First-principles data

Si DB (back bonds: 2 Ge, 1 Si) near the HfO2/SiO2/Si0.75Ge0.25(001) interface (Si0.75Ge0.25 pseudomorphic to Si), 0.6 Å into the Si0.75Ge0.25 from interface 4, the lower (001) face of Si0.75Ge0.25 against SiO2, total charge 0, reaction: Si-F → bare Si + F in a nearby bond / RPBE + transition-state theory with a kT/h prefactor (remark: one path at one site in one model; more than one step, with one saddle converged; not checked against measurements) / lg k_f at 125 °C, k_f in s⁻¹: -13.7 / lg k_f at 400 °C, k_f in s⁻¹: -2.6 / log10 k_rev [s⁻¹] at 125 °C: 6.2 / log10 k_rev [s⁻¹] at 400 °C: 9.2